Relaxed structures from a DFT study of these cases:
- a 2-atom Mg cluster on bare β-Si3N4(0001)
- a single Mg adatom on bare β-Si3N4(0001)
- a 3-atom Mg cluster on bare β-Si3N4(0001)
- a 4-atom Mg cluster on bare β-Si3N4(0001)
- a 5-atom Mg cluster on bare β-Si3N4(0001)
- a 6-atom Mg cluster on bare β-Si3N4(0001)

They can include metastable forms and reference structures, such as a clean host or a free molecule. Learned potentials proposed many of the starting structures, and made any amorphous part.

A slab (H18MgN60Si45), relaxed in r2SCAN+rVV10 with the first 60 atoms held:
124
Lattice="13.1581 0 0 -6.5791 11.3953 0 0 0 25.8" pbc="T T F"
H 10.907 0.976 2
H 6.859 1.36 2
H 1.971 1.461 2
H 4.328 4.775 2
H 0.28 5.159 2
H 8.55 5.26 2
H -2.251 8.573 2
H 6.859 8.957 2
H 1.971 9.058 2
H 4.547 1.866 2.36
H -0.658 2.726 2.36
H 9.269 3.005 2.36
H -2.032 5.664 2.36
H 5.922 6.525 2.36
H 2.69 6.803 2.36
H 4.547 9.463 2.36
H -0.657 10.323 2.36
H -3.889 10.601 2.36
N 8.772 0 3.197
Si 10.487 0.212 3.197
Si 7.731 1.379 3.197
Si 1.52 2.207 3.197
N -0.204 2.392 3.197
N 4.609 2.426 3.197
N 8.752 2.779 3.197
N 2.193 3.798 3.197
Si 3.908 4.011 3.197
Si 1.152 5.177 3.197
Si 8.099 6.006 3.197
N -1.97 6.225 3.197
N 6.376 6.19 3.197
N 2.173 6.577 3.197
N -4.386 7.597 3.197
Si -2.672 7.809 3.197
Si 7.731 8.975 3.197
Si 1.52 9.804 3.197
N -0.204 9.989 3.197
N 4.609 10.023 3.197
N -4.406 10.375 3.197
N 4.386 0 4.649
N 10.985 1.02 4.649
N 1.97 1.372 4.649
N 6.782 1.406 4.649
Si 5.059 1.591 4.649
Si -1.152 2.42 4.649
Si 9.251 3.586 4.649
N -2.193 3.798 4.649
N 4.406 4.818 4.649
N 0.203 5.205 4.649
N 8.549 5.171 4.649
Si -1.52 5.39 4.649
Si 5.427 6.218 4.649
Si 2.672 7.384 4.649
N 4.386 7.597 4.649
N -2.173 8.617 4.649
N 1.97 8.969 4.649
N 6.782 9.003 4.649
Si 5.059 9.188 4.649
Si -1.152 10.017 4.649
Si -3.908 11.183 4.649
Si 10.494 0.188 6.072
Si 7.738 1.41 6.078
Si 1.498 2.217 6.075
N -0.234 2.368 6.111
N 4.646 2.409 6.109
N 8.739 2.828 6.119
N 2.193 3.811 6.12
Si 3.938 3.982 6.127
Si 1.169 5.197 6.078
Si 8.096 6.019 6.067
N -1.926 6.212 6.121
N 6.38 6.204 6.078
N 2.159 6.628 6.116
N -4.377 7.607 6.126
Si -2.644 7.786 6.077
Si 7.752 9.014 6.07
Si 1.48 9.81 6.066
N -0.237 9.945 6.115
N 4.644 10.005 6.12
N -4.418 10.42 6.114
N 2.19 11.393 6.114
N 10.895 1.023 7.545
N 6.806 1.315 7.534
N 2.019 1.441 7.535
Si 5.42 6.169 7.516
N 6.816 8.95 7.548
N 4.386 0.002 7.581
Si -1.166 2.4 7.641
Si 9.249 3.614 7.647
N -2.189 3.805 7.599
N 4.391 4.815 7.552
N 0.264 5.197 7.575
N 8.545 5.241 7.566
Si 2.653 7.424 7.603
N -2.258 8.627 7.551
N 2.007 9.04 7.552
Si 5.088 9.196 7.64
Si -1.185 10.016 7.636
Si -3.902 11.232 7.633
Si 5.053 1.61 7.661
Si -1.482 5.382 7.652
N 4.389 7.589 7.669
Si 7.901 1.495 8.807
Si 1.349 2.384 8.781
Si 1.442 5.202 8.808
Si 7.89 6.197 8.799
Si -2.712 7.579 8.799
Si -5.192 9.095 8.788
Si 1.309 9.985 8.785
Si 3.846 11.382 8.797
N -0.24 2.327 9.028
N 4.703 2.415 9.05
N 8.755 2.829 9.046
N -1.965 6.189 9.05
N 6.288 6.307 9.015
N -0.265 9.96 9.047
N -4.377 10.44 9.046
N 2.272 6.602 9.056
N 4.603 9.983 9.054
Si 4.122 3.949 9.221
N 8.749 0.021 9.262
N 2.197 3.771 9.265
N -4.397 7.618 9.269
Mg 4.271 6.402 9.872

A slab (H18MgN60Si45), relaxed in r2SCAN+rVV10 with the first 60 atoms held:
124
Lattice="13.1581 0 0 -6.5791 11.3953 0 0 0 25.8" pbc="T T F"
H 10.907 0.976 2
H 6.859 1.36 2
H 1.971 1.461 2
H 4.328 4.775 2
H 0.28 5.159 2
H 8.55 5.26 2
H -2.251 8.573 2
H 6.859 8.957 2
H 1.971 9.058 2
H 4.547 1.866 2.36
H -0.658 2.726 2.36
H 9.269 3.005 2.36
H -2.032 5.664 2.36
H 5.922 6.525 2.36
H 2.69 6.803 2.36
H 4.547 9.463 2.36
H -0.657 10.323 2.36
H -3.889 10.601 2.36
N 8.772 0 3.197
Si 10.487 0.212 3.197
Si 7.731 1.379 3.197
Si 1.52 2.207 3.197
N -0.204 2.392 3.197
N 4.609 2.426 3.197
N 8.752 2.779 3.197
N 2.193 3.798 3.197
Si 3.908 4.011 3.197
Si 1.152 5.177 3.197
Si 8.099 6.006 3.197
N -1.97 6.225 3.197
N 6.376 6.19 3.197
N 2.173 6.577 3.197
N -4.386 7.597 3.197
Si -2.672 7.809 3.197
Si 7.731 8.975 3.197
Si 1.52 9.804 3.197
N -0.204 9.989 3.197
N 4.609 10.023 3.197
N -4.406 10.375 3.197
N 4.386 0 4.649
N 10.985 1.02 4.649
N 1.97 1.372 4.649
N 6.782 1.406 4.649
Si 5.059 1.591 4.649
Si -1.152 2.42 4.649
Si 9.251 3.586 4.649
N -2.193 3.798 4.649
N 4.406 4.818 4.649
N 0.203 5.205 4.649
N 8.549 5.171 4.649
Si -1.52 5.39 4.649
Si 5.427 6.218 4.649
Si 2.672 7.384 4.649
N 4.386 7.597 4.649
N -2.173 8.617 4.649
N 1.97 8.969 4.649
N 6.782 9.003 4.649
Si 5.059 9.188 4.649
Si -1.152 10.017 4.649
Si -3.908 11.183 4.649
Si 10.501 0.175 6.066
Si 7.749 1.398 6.072
Si 1.494 2.212 6.077
N -0.24 2.354 6.116
N 4.645 2.413 6.111
N 8.751 2.818 6.12
N 2.182 3.793 6.119
Si 3.91 3.987 6.075
Si 1.162 5.218 6.127
Si 8.054 6.005 6.07
N -1.985 6.222 6.077
N 6.343 6.157 6.114
N 2.17 6.618 6.109
N 8.759 7.6 6.127
Si -2.682 7.801 6.066
Si 7.738 9.011 6.077
Si 1.489 9.796 6.078
N -0.239 9.953 6.119
N 4.663 10.016 6.115
N -4.417 10.419 6.121
N 2.196 11.394 6.114
N 6.825 1.328 7.545
N 4.32 4.827 7.535
N 8.579 5.226 7.548
Si -1.473 5.41 7.516
N 2.038 9.036 7.534
N 4.378 0 7.598
N 10.904 1.017 7.551
N 1.947 1.43 7.574
Si 5.083 1.589 7.641
Si -1.177 2.382 7.602
Si 9.23 3.607 7.641
N 0.213 5.193 7.551
Si 5.38 6.199 7.633
N 4.383 7.595 7.581
N -2.233 8.58 7.565
N 6.815 8.924 7.551
Si 5.076 9.159 7.636
Si -1.176 10.001 7.646
N -2.186 3.806 7.676
Si 2.657 7.37 7.662
Si -3.92 11.22 7.652
Si 7.957 1.438 8.798
Si 1.353 2.446 8.808
Si 3.839 3.775 8.782
Si 7.877 6.151 8.788
Si -2.734 7.535 8.798
Si -5.21 9.056 8.799
Si 1.334 9.891 8.808
Si 3.857 11.336 8.786
N 4.684 2.428 9.027
N -2.028 6.093 9.014
N 6.305 6.183 9.046
N 2.131 6.666 9.05
N -0.249 9.965 9.046
N 4.666 9.985 9.047
N -4.378 10.398 9.049
N -0.275 2.46 9.055
N 8.791 2.793 9.055
Si 1.093 5.394 9.222
N 2.213 3.816 9.265
N 8.758 7.578 9.269
N 2.187 11.365 9.261
Mg -1.114 4.285 9.858

A slab (H18MgN60Si45), relaxed in PBEsol with the first 60 atoms held:
124
Lattice="13.1581 0 0 -6.5791 11.3953 0 0 0 25.8" pbc="T T F"
H 10.907 0.976 2
H 6.859 1.36 2
H 1.971 1.461 2
H 4.328 4.775 2
H 0.28 5.159 2
H 8.55 5.26 2
H -2.251 8.573 2
H 6.859 8.957 2
H 1.971 9.058 2
H 4.547 1.866 2.36
H -0.658 2.726 2.36
H 9.269 3.005 2.36
H -2.032 5.664 2.36
H 5.922 6.525 2.36
H 2.69 6.803 2.36
H 4.547 9.463 2.36
H -0.657 10.323 2.36
H -3.889 10.601 2.36
N 8.772 0 3.197
Si 10.487 0.212 3.197
Si 7.731 1.379 3.197
Si 1.52 2.207 3.197
N -0.204 2.392 3.197
N 4.609 2.426 3.197
N 8.752 2.779 3.197
N 2.193 3.798 3.197
Si 3.908 4.011 3.197
Si 1.152 5.177 3.197
Si 8.099 6.006 3.197
N -1.97 6.225 3.197
N 6.376 6.19 3.197
N 2.173 6.577 3.197
N -4.386 7.597 3.197
Si -2.672 7.809 3.197
Si 7.731 8.975 3.197
Si 1.52 9.804 3.197
N -0.204 9.989 3.197
N 4.609 10.023 3.197
N -4.406 10.375 3.197
N 4.386 0 4.649
N 10.985 1.02 4.649
N 1.97 1.372 4.649
N 6.782 1.406 4.649
Si 5.059 1.591 4.649
Si -1.152 2.42 4.649
Si 9.251 3.586 4.649
N -2.193 3.798 4.649
N 4.406 4.818 4.649
N 0.203 5.205 4.649
N 8.549 5.171 4.649
Si -1.52 5.39 4.649
Si 5.427 6.218 4.649
Si 2.672 7.384 4.649
N 4.386 7.597 4.649
N -2.173 8.617 4.649
N 1.97 8.969 4.649
N 6.782 9.003 4.649
Si 5.059 9.188 4.649
Si -1.152 10.017 4.649
Si -3.908 11.183 4.649
N 8.774 0 6.127
Si 10.501 0.179 6.075
Si 7.744 1.397 6.08
Si 1.497 2.209 6.086
N -0.239 2.353 6.123
N 4.645 2.414 6.117
N 8.75 2.818 6.126
N 2.182 3.792 6.131
Si 3.909 3.992 6.082
Si 1.157 5.215 6.132
Si 8.059 6.002 6.079
N -1.986 6.223 6.083
N 6.343 6.156 6.12
N 2.169 6.617 6.115
N 8.758 7.6 6.143
Si -2.682 7.806 6.076
Si 7.733 9.01 6.086
Si 1.492 9.795 6.086
N -0.239 9.952 6.125
N 4.665 10.018 6.121
N -4.419 10.42 6.128
N 4.316 4.838 7.544
Si -1.478 5.412 7.529
N 2.049 9.034 7.54
N 4.377 0.001 7.609
N 10.901 1.023 7.561
N 6.816 1.324 7.555
N 1.95 1.428 7.587
Si -1.17 2.385 7.615
N 0.212 5.188 7.563
N 8.585 5.222 7.559
Si 5.389 6.204 7.643
N 4.381 7.595 7.591
N -2.231 8.587 7.575
N 6.808 8.919 7.56
Si 5.067 9.165 7.647
Si 5.074 1.596 7.652
Si 9.229 3.596 7.653
N -2.187 3.805 7.69
Si 2.655 7.361 7.673
Si -1.167 10.007 7.657
Si -3.922 11.211 7.664
Si 7.956 1.428 8.81
Si 1.354 2.455 8.82
Si 3.83 3.779 8.791
Si 7.879 6.153 8.799
Si -2.737 7.537 8.811
Si -5.211 9.052 8.812
Si 1.339 9.881 8.826
Si 3.852 11.333 8.797
N -2.028 6.089 9.039
N 4.674 2.425 9.053
N -0.279 2.458 9.083
N 8.797 2.787 9.08
N 6.3 6.188 9.073
N 2.12 6.681 9.079
N -0.251 9.971 9.072
N 4.667 9.978 9.075
N -4.37 10.395 9.076
Si 1.079 5.398 9.236
N 2.205 3.832 9.299
N 8.757 7.576 9.306
N 2.186 11.357 9.298
Mg -1.118 4.283 9.884

A slab (H18MgN60Si45), relaxed in rev-vdW-DF2 with the first 60 atoms held:
124
Lattice="13.1581 0 0 -6.5791 11.3953 0 0 0 25.8" pbc="T T F"
H 10.907 0.976 2
H 6.859 1.36 2
H 1.971 1.461 2
H 4.328 4.775 2
H 0.28 5.159 2
H 8.55 5.26 2
H -2.251 8.573 2
H 6.859 8.957 2
H 1.971 9.058 2
H 4.547 1.866 2.36
H -0.658 2.726 2.36
H 9.269 3.005 2.36
H -2.032 5.664 2.36
H 5.922 6.525 2.36
H 2.69 6.803 2.36
H 4.547 9.463 2.36
H -0.657 10.323 2.36
H -3.889 10.601 2.36
N 8.772 0 3.197
Si 10.487 0.212 3.197
Si 7.731 1.379 3.197
Si 1.52 2.207 3.197
N -0.204 2.392 3.197
N 4.609 2.426 3.197
N 8.752 2.779 3.197
N 2.193 3.798 3.197
Si 3.908 4.011 3.197
Si 1.152 5.177 3.197
Si 8.099 6.006 3.197
N -1.97 6.225 3.197
N 6.376 6.19 3.197
N 2.173 6.577 3.197
N -4.386 7.597 3.197
Si -2.672 7.809 3.197
Si 7.731 8.975 3.197
Si 1.52 9.804 3.197
N -0.204 9.989 3.197
N 4.609 10.023 3.197
N -4.406 10.375 3.197
N 4.386 0 4.649
N 10.985 1.02 4.649
N 1.97 1.372 4.649
N 6.782 1.406 4.649
Si 5.059 1.591 4.649
Si -1.152 2.42 4.649
Si 9.251 3.586 4.649
N -2.193 3.798 4.649
N 4.406 4.818 4.649
N 0.203 5.205 4.649
N 8.549 5.171 4.649
Si -1.52 5.39 4.649
Si 5.427 6.218 4.649
Si 2.672 7.384 4.649
N 4.386 7.597 4.649
N -2.173 8.617 4.649
N 1.97 8.969 4.649
N 6.782 9.003 4.649
Si 5.059 9.188 4.649
Si -1.152 10.017 4.649
Si -3.908 11.183 4.649
N 8.774 -0.001 6.125
Si 10.502 0.179 6.081
Si 7.745 1.398 6.086
Si 1.496 2.208 6.092
N -0.241 2.353 6.129
N 4.647 2.412 6.124
N 8.751 2.82 6.132
N 2.182 3.793 6.133
Si 3.912 3.991 6.088
Si 1.157 5.217 6.139
Si 8.058 6.001 6.085
N -1.983 6.22 6.09
N 6.341 6.155 6.126
N 2.17 6.618 6.121
N 8.759 7.6 6.14
Si -2.68 7.804 6.081
Si 7.734 9.011 6.091
Si 1.491 9.794 6.091
N -0.24 9.952 6.13
N 4.666 10.017 6.127
N -4.418 10.422 6.133
Si -1.475 5.412 7.541
N 4.379 0.001 7.617
N 10.906 1.016 7.574
N 6.823 1.326 7.568
N 1.948 1.43 7.598
Si -1.171 2.382 7.626
N 4.318 4.831 7.558
N 0.216 5.196 7.578
N 8.578 5.223 7.572
N 4.382 7.596 7.598
N -2.23 8.581 7.587
N 6.814 8.925 7.572
N 2.041 9.035 7.552
Si 5.081 1.594 7.663
Si 9.226 3.599 7.663
N -2.187 3.805 7.697
Si 5.387 6.2 7.652
Si 2.654 7.368 7.682
Si 5.073 9.165 7.657
Si -1.169 10.001 7.667
Si -3.923 11.215 7.674
Si 7.944 1.431 8.845
Si 3.845 3.786 8.825
Si 7.882 6.139 8.834
Si -2.728 7.55 8.846
Si -5.224 9.058 8.847
Si 3.864 11.343 8.833
Si 1.359 2.438 8.854
Si 1.342 9.864 8.86
N 4.678 2.42 9.07
N -0.28 2.462 9.099
N 8.8 2.788 9.095
N -2.033 6.088 9.054
N 6.297 6.192 9.088
N 2.126 6.687 9.096
N -0.253 9.97 9.087
N 4.667 9.975 9.09
N -4.367 10.398 9.092
N 2.21 3.827 9.315
Si 1.081 5.405 9.262
N 8.756 7.578 9.32
N 2.187 11.356 9.314
Mg -1.125 4.287 9.926

A slab (H18MgN60Si45, net moment 2 μB), relaxed in r2SCAN+rVV10 with the first 60 atoms held:
124
Lattice="13.1581 0 0 -6.5791 11.3953 0 0 0 25.8" pbc="T T F"
H 10.907 0.976 2
H 6.859 1.36 2
H 1.971 1.461 2
H 4.328 4.775 2
H 0.28 5.159 2
H 8.55 5.26 2
H -2.251 8.573 2
H 6.859 8.957 2
H 1.971 9.058 2
H 4.547 1.866 2.36
H -0.658 2.726 2.36
H 9.269 3.005 2.36
H -2.032 5.664 2.36
H 5.922 6.525 2.36
H 2.69 6.803 2.36
H 4.547 9.463 2.36
H -0.657 10.323 2.36
H -3.889 10.601 2.36
N 8.772 0 3.197
Si 10.487 0.212 3.197
Si 7.731 1.379 3.197
Si 1.52 2.207 3.197
N -0.204 2.392 3.197
N 4.609 2.426 3.197
N 8.752 2.779 3.197
N 2.193 3.798 3.197
Si 3.908 4.011 3.197
Si 1.152 5.177 3.197
Si 8.099 6.006 3.197
N -1.97 6.225 3.197
N 6.376 6.19 3.197
N 2.173 6.577 3.197
N -4.386 7.597 3.197
Si -2.672 7.809 3.197
Si 7.731 8.975 3.197
Si 1.52 9.804 3.197
N -0.204 9.989 3.197
N 4.609 10.023 3.197
N -4.406 10.375 3.197
N 4.386 0 4.649
N 10.985 1.02 4.649
N 1.97 1.372 4.649
N 6.782 1.406 4.649
Si 5.059 1.591 4.649
Si -1.152 2.42 4.649
Si 9.251 3.586 4.649
N -2.193 3.798 4.649
N 4.406 4.818 4.649
N 0.203 5.205 4.649
N 8.549 5.171 4.649
Si -1.52 5.39 4.649
Si 5.427 6.218 4.649
Si 2.672 7.384 4.649
N 4.386 7.597 4.649
N -2.173 8.617 4.649
N 1.97 8.969 4.649
N 6.782 9.003 4.649
Si 5.059 9.188 4.649
Si -1.152 10.017 4.649
Si -3.908 11.183 4.649
Si 1.505 9.823 6.045
N 8.784 0.013 6.111
Si 10.516 0.192 6.076
Si 7.755 1.411 6.068
Si 1.49 2.202 6.075
N -0.235 2.356 6.114
N 4.667 2.419 6.119
N 8.734 2.832 6.123
N 2.19 3.785 6.099
Si 3.908 3.982 6.067
Si 1.156 5.187 6.099
Si 8.068 6.022 6.068
N -1.941 6.223 6.107
N 6.339 6.158 6.117
N 2.149 6.616 6.113
N 8.757 7.61 6.108
Si -2.67 7.793 6.095
Si 7.739 9.012 6.078
N -0.219 9.962 6.115
N 4.649 10.013 6.116
N -4.419 10.426 6.118
N 10.905 1.06 7.545
N 2.049 1.438 7.546
N 4.276 4.846 7.535
N 0.225 5.086 7.535
N 8.613 5.266 7.542
N -2.289 8.659 7.533
N 6.785 8.928 7.545
N 2.092 9.076 7.497
N 6.834 1.286 7.555
Si 5.099 1.588 7.643
Si -1.157 2.443 7.641
Si 9.249 3.646 7.637
N -2.199 3.829 7.629
Si -1.486 5.408 7.62
Si 5.389 6.188 7.636
Si 2.637 7.397 7.624
N 4.355 7.579 7.636
Si 5.054 9.165 7.641
Si -1.185 9.978 7.613
Si -3.898 11.198 7.648
N -2.162 11.394 7.648
Si 1.422 10.028 8.709
Si 10.473 0.018 8.797
Si 7.956 1.533 8.795
Si 1.365 2.373 8.789
Si 3.882 3.76 8.773
Si 7.872 6.164 8.774
Si 7.93 9.046 8.794
N -0.22 2.369 9.031
N 4.735 2.431 9.042
Si 1.145 5.209 9.04
N 6.295 6.106 9.042
N -1.743 6.41 8.97
N 1.84 6.761 8.985
Si -2.688 7.796 9.032
N -0.148 9.697 8.989
N 4.591 9.995 9.039
N -4.414 10.403 9.033
N 8.746 2.891 9.058
N 2.238 3.794 9.235
N 8.71 7.578 9.242
N 8.775 0.062 9.258
Mg -0.048 7.589 9.296

A slab (H18MgN60Si45, net moment 2 μB), relaxed in PBEsol with the first 60 atoms held:
124
Lattice="13.1581 0 0 -6.5791 11.3953 0 0 0 25.8" pbc="T T F"
H 10.907 0.976 2
H 6.859 1.36 2
H 1.971 1.461 2
H 4.328 4.775 2
H 0.28 5.159 2
H 8.55 5.26 2
H -2.251 8.573 2
H 6.859 8.957 2
H 1.971 9.058 2
H 4.547 1.866 2.36
H -0.658 2.726 2.36
H 9.269 3.005 2.36
H -2.032 5.664 2.36
H 5.922 6.525 2.36
H 2.69 6.803 2.36
H 4.547 9.463 2.36
H -0.657 10.323 2.36
H -3.889 10.601 2.36
N 8.772 0 3.197
Si 10.487 0.212 3.197
Si 7.731 1.379 3.197
Si 1.52 2.207 3.197
N -0.204 2.392 3.197
N 4.609 2.426 3.197
N 8.752 2.779 3.197
N 2.193 3.798 3.197
Si 3.908 4.011 3.197
Si 1.152 5.177 3.197
Si 8.099 6.006 3.197
N -1.97 6.225 3.197
N 6.376 6.19 3.197
N 2.173 6.577 3.197
N -4.386 7.597 3.197
Si -2.672 7.809 3.197
Si 7.731 8.975 3.197
Si 1.52 9.804 3.197
N -0.204 9.989 3.197
N 4.609 10.023 3.197
N -4.406 10.375 3.197
N 4.386 0 4.649
N 10.985 1.02 4.649
N 1.97 1.372 4.649
N 6.782 1.406 4.649
Si 5.059 1.591 4.649
Si -1.152 2.42 4.649
Si 9.251 3.586 4.649
N -2.193 3.798 4.649
N 4.406 4.818 4.649
N 0.203 5.205 4.649
N 8.549 5.171 4.649
Si -1.52 5.39 4.649
Si 5.427 6.218 4.649
Si 2.672 7.384 4.649
N 4.386 7.597 4.649
N -2.173 8.617 4.649
N 1.97 8.969 4.649
N 6.782 9.003 4.649
Si 5.059 9.188 4.649
Si -1.152 10.017 4.649
Si -3.908 11.183 4.649
N 8.785 0.012 6.126
Si 10.518 0.196 6.085
Si 7.751 1.408 6.077
Si 1.493 2.198 6.084
N -0.235 2.353 6.12
N 4.671 2.422 6.126
N 8.73 2.832 6.13
N 2.189 3.784 6.11
Si 3.907 3.987 6.075
Si 1.151 5.185 6.108
Si 8.072 6.021 6.075
N -1.941 6.225 6.113
N 6.341 6.156 6.123
N 2.146 6.616 6.119
N 8.757 7.613 6.12
Si -2.669 7.799 6.103
Si 7.734 9.012 6.086
Si 1.509 9.819 6.054
N -0.218 9.96 6.121
N 4.652 10.015 6.123
N -4.421 10.428 6.125
N 4.273 4.857 7.543
N 0.219 5.08 7.547
N -2.293 8.668 7.544
N 2.102 9.071 7.508
N 10.904 1.071 7.554
N 6.829 1.275 7.565
N 2.057 1.434 7.557
Si 9.247 3.638 7.647
N -2.2 3.831 7.64
N 8.623 5.266 7.551
Si -1.495 5.415 7.632
Si 5.398 6.193 7.646
Si 2.638 7.384 7.636
N 4.356 7.58 7.648
N 6.779 8.925 7.556
Si -1.177 9.984 7.623
N 4.418 0.002 7.66
Si 5.093 1.596 7.655
Si -1.148 2.451 7.652
Si 5.045 9.172 7.652
Si -3.896 11.188 7.659
Si 1.425 10.035 8.717
Si 10.469 0.023 8.81
Si 7.955 1.534 8.809
Si 1.368 2.38 8.799
Si 3.88 3.762 8.782
Si 7.873 6.168 8.783
Si 7.932 9.041 8.806
N -1.742 6.412 8.995
N 1.841 6.758 9.008
N -0.152 9.701 9.013
N -0.222 2.377 9.06
N 4.742 2.432 9.07
N 8.748 2.898 9.086
Si 1.13 5.205 9.063
N 6.292 6.105 9.069
Si -2.685 7.811 9.052
N 4.587 9.992 9.066
N -4.402 10.401 9.062
N 8.775 0.066 9.295
N 2.238 3.799 9.269
Mg -0.046 7.594 9.314
N 8.715 7.577 9.277

A slab (H18MgN60Si45, net moment 2 μB), relaxed in rev-vdW-DF2 with the first 60 atoms held:
124
Lattice="13.1581 0 0 -6.5791 11.3953 0 0 0 25.8" pbc="T T F"
H 10.907 0.976 2
H 6.859 1.36 2
H 1.971 1.461 2
H 4.328 4.775 2
H 0.28 5.159 2
H 8.55 5.26 2
H -2.251 8.573 2
H 6.859 8.957 2
H 1.971 9.058 2
H 4.547 1.866 2.36
H -0.658 2.726 2.36
H 9.269 3.005 2.36
H -2.032 5.664 2.36
H 5.922 6.525 2.36
H 2.69 6.803 2.36
H 4.547 9.463 2.36
H -0.657 10.323 2.36
H -3.889 10.601 2.36
N 8.772 0 3.197
Si 10.487 0.212 3.197
Si 7.731 1.379 3.197
Si 1.52 2.207 3.197
N -0.204 2.392 3.197
N 4.609 2.426 3.197
N 8.752 2.779 3.197
N 2.193 3.798 3.197
Si 3.908 4.011 3.197
Si 1.152 5.177 3.197
Si 8.099 6.006 3.197
N -1.97 6.225 3.197
N 6.376 6.19 3.197
N 2.173 6.577 3.197
N -4.386 7.597 3.197
Si -2.672 7.809 3.197
Si 7.731 8.975 3.197
Si 1.52 9.804 3.197
N -0.204 9.989 3.197
N 4.609 10.023 3.197
N -4.406 10.375 3.197
N 4.386 0 4.649
N 10.985 1.02 4.649
N 1.97 1.372 4.649
N 6.782 1.406 4.649
Si 5.059 1.591 4.649
Si -1.152 2.42 4.649
Si 9.251 3.586 4.649
N -2.193 3.798 4.649
N 4.406 4.818 4.649
N 0.203 5.205 4.649
N 8.549 5.171 4.649
Si -1.52 5.39 4.649
Si 5.427 6.218 4.649
Si 2.672 7.384 4.649
N 4.386 7.597 4.649
N -2.173 8.617 4.649
N 1.97 8.969 4.649
N 6.782 9.003 4.649
Si 5.059 9.188 4.649
Si -1.152 10.017 4.649
Si -3.908 11.183 4.649
N 8.785 0.012 6.127
Si 10.518 0.196 6.09
Si 7.752 1.409 6.082
Si 1.492 2.197 6.09
N -0.236 2.353 6.126
N 4.671 2.42 6.132
N 8.732 2.835 6.136
N 2.188 3.785 6.112
Si 3.908 3.985 6.081
Si 1.149 5.186 6.114
Si 8.071 6.02 6.082
N -1.938 6.224 6.119
N 6.338 6.155 6.13
N 2.145 6.618 6.125
N 8.757 7.612 6.122
Si -2.667 7.799 6.11
Si 7.734 9.013 6.092
Si 1.508 9.818 6.06
N -0.22 9.959 6.127
N 4.652 10.013 6.128
N -4.419 10.428 6.131
N 2.1 9.074 7.52
N 10.907 1.064 7.566
N 6.836 1.281 7.577
N 2.053 1.435 7.568
N -2.199 3.83 7.647
N 4.273 4.847 7.556
N 0.225 5.083 7.563
N 8.615 5.268 7.565
Si -1.49 5.416 7.643
Si 2.635 7.388 7.648
N -2.293 8.662 7.56
N 6.782 8.929 7.567
Si -1.177 9.978 7.634
N 4.419 -0.001 7.667
Si 5.1 1.592 7.664
Si -1.151 2.446 7.662
Si 9.246 3.643 7.658
Si 5.394 6.187 7.656
N 4.356 7.579 7.655
Si 5.049 9.171 7.661
Si -3.897 11.191 7.669
Si 1.434 10.027 8.748
Si 10.484 0.034 8.845
Si 7.942 1.542 8.844
Si 1.371 2.361 8.833
Si 3.894 3.766 8.816
Si 7.871 6.152 8.818
Si 7.915 9.048 8.84
N -1.743 6.411 9.011
N 1.841 6.759 9.025
N -0.148 9.698 9.028
N -0.224 2.374 9.075
N 4.747 2.424 9.086
N 8.754 2.9 9.102
Si 1.133 5.202 9.089
N 6.283 6.101 9.085
Si -2.688 7.809 9.077
N 4.583 9.988 9.08
N -4.402 10.403 9.077
N 8.779 0.07 9.309
N 2.243 3.789 9.286
N 8.704 7.576 9.293
Mg -0.047 7.591 9.351
